First-principles data

When monoclinic CaMgPO₄F (No. 15) is calculated with revM11, the calculated minimum direct band gap is 13.54 eV.